Calculated properties

When Pt2CuAl (P4/mmm) is calculated with rev-vdW-DF2, the calculated band gap is 0.00 eV.